Calculated properties

α-quartz SiO2(10-10) with 7.6 vicinal silanols per nm², etch step (*O)3Si(OH) + HF(g) + H2O(g) → (*O)3SiF + H2O(g) + H2O(g) (HF replacing OH, with H2O as the proton's relay), 1.31 nm² cell | HSE06-D3(BJ)//r2SCAN+rVV10 with a CCSD(T) cluster correction (remark: not checked against measurements) | ΔE<sub>ads</sub> of the co-adsorbed reactant pair (negative if favorable): -1.17 eV | energy of reaction for infinitely separated reactants and products: 0.03 eV | energy of reaction from infinitely separated reactants to surface-bound products prior to desorption: -1.33 eV | total desorption energy of the two gaseous products: 1.37 eV